Simulation summary

## cubic (zinc blende) Al₀.₆₇Sc₀.₃₃N with 2.08% cation substitution by Hf and 2.08% anion substitution by C, stress-free, one quasi-random Al31Sc16HfCN47 cell
HSE06 on r2SCAN+rVV10 geometries results
remark: not checked against measurements
energy relative to the wurtzite phase: 115.7 meV per formula unit

## layered hexagonal phase of GaN containing beryllium at 16.7% and zirconium at 16.7% of the cation sites, constrained to stay flat, stress-free, one quasi-random Ga32Be8Zr8N48 cell
LDA results
remark: not checked against measurements
energy relative to the wurtzite phase: 283.5 meV per formula unit

## Be-Ge codoped zincblende AlN with 12.5% and 12.5% of the cations replaced, respectively, stress-free, one quasi-random Al36Be6Ge6N48 cell
HSE06 on r2SCAN+rVV10 geometries results
remark: not checked against measurements
energy relative to the wurtzite phase: 9.7 meV per formula unit

## layered hexagonal (held flat) ZnS with Cd on 25% of the cation sites, stress-free, one quasi-random Zn36Cd12S48 cell
LDA results
remark: not checked against measurements
energy relative to the wurtzite phase: 317.6 meV per formula unit

## Zn-Sn codoped zincblende GaN with 12.5% and 12.5% of the cations replaced, respectively, stress-free, one quasi-random Ga36Zn6Sn6N48 cell
r²SCAN results
remark: not checked against measurements
energy relative to the wurtzite phase: -11.5 meV per formula unit

## layered hexagonal phase of AlN containing boron at 4.17% and lanthanum at 4.17% of the cation sites, constrained to stay flat, stress-free, one quasi-random Al44B2La2N48 cell
GGA-PBEsol results
remark: not checked against measurements
energy relative to the wurtzite phase: 262.7 meV per formula unit

## In-Gd codoped zincblende AlN with 12.5% and 12.5% of the cations replaced, respectively, stress-free, one quasi-random Al36In6Gd6N48 cell
LDA results
remark: not checked against measurements
energy relative to the wurtzite phase: 49.7 meV per formula unit

## cubic rocksalt (B1) AlN with beryllium and titanium substituting 8.33% and 8.33% of the cations, respectively, stress-free, one quasi-random Al40Be4Ti4N48 cell
r2SCAN+rVV10 results
remark: this method missed its lab check
energy relative to the wurtzite phase: 250.9 meV per formula unit

## rock salt GaN with Mg on 16.7% of the cation sites and Ge on 16.7% of the cation sites, stress-free, one quasi-random Ga32Mg8Ge8N48 cell
r²SCAN results
remark: the same calculation in r2SCAN+rVV10 missed its lab check
energy relative to the wurtzite phase: 709.9 meV per formula unit

## zinc blende AlN doped with 4.17% Nd on the cation sites, stress-free, one quasi-random Al46Nd2N48 cell
GGA-PBEsol results
remark: not checked against measurements
energy relative to the wurtzite phase: 50.0 meV per formula unit

## zinc blende GaN:P with P on 2.08% of anion sites, stress-free, Ga48PN47 cell
HSE06 on r2SCAN+rVV10 geometries results
remark: not checked against measurements
energy relative to the wurtzite phase: 16.2 meV per formula unit

## rock salt Al0.67Sc0.33N with Zn on 8.33% of the cation sites and O on 8.33% of the anion sites, stress-free, one quasi-random Al28Sc16Zn4N44O4 cell
r²SCAN results
remark: the same calculation in r2SCAN+rVV10 missed its lab check
energy relative to the wurtzite phase: 163.8 meV per formula unit

## layered hexagonal phase of GaN containing beryllium at 12.5% and germanium at 12.5% of the cation sites, constrained to stay flat, stress-free, one quasi-random Ga36Be6Ge6N48 cell
r²SCAN results
remark: not checked against measurements
energy relative to the wurtzite phase: 460.7 meV per formula unit

## layered hexagonal phase of AlN containing strontium at 12.5% and silicon at 12.5% of the cation sites, constrained to stay flat, stress-free, one quasi-random Al36Sr6Si6N48 cell
LDA results
remark: not checked against measurements
energy relative to the wurtzite phase: 296.0 meV per formula unit

## zinc blende AlN with B on 8.33% of the cation sites and La on 8.33% of the cation sites, stress-free, one quasi-random Al40B4La4N48 cell
LDA results
remark: not checked against measurements
energy relative to the wurtzite phase: 48.4 meV per formula unit

## rock salt Al0.67Sc0.33N with Ca on 8.33% of the cation sites and Ti on 8.33% of the cation sites, stress-free, one quasi-random Al24Sc16Ti4Ca4N48 cell
GGA-PBEsol results
remark: the same calculation in r2SCAN+rVV10 missed its lab check
energy relative to the wurtzite phase: -11.1 meV per formula unit

## layered hexagonal phase of AlN containing calcium at 12.5% and tin at 12.5% of the cation sites, constrained to stay flat, stress-free, one quasi-random Al36Ca6Sn6N48 cell
HSE06 on r2SCAN+rVV10 geometries results
remark: not checked against measurements
energy relative to the wurtzite phase: 241.2 meV per formula unit

## rock salt GaN with Mg on 25% of the cation sites and W on 8.33% of the cation sites, stress-free, one quasi-random Ga32Mg12W4N48 cell
r²SCAN results
remark: the same calculation in r2SCAN+rVV10 missed its lab check
energy relative to the wurtzite phase: 444.4 meV per formula unit

## cubic (zinc blende) AlN with 2.08% cation substitution by Hf and 2.08% anion substitution by C, stress-free, one quasi-random Al47HfCN47 cell
r²SCAN results
remark: not checked against measurements
energy relative to the wurtzite phase: 55.5 meV per formula unit